Simulation summary

HSE06 hybrid DFT run on tetragonal Sr2RhPt3Si4 (P-4m2, no. 115) finished: atomic volume = 18 Å3/atom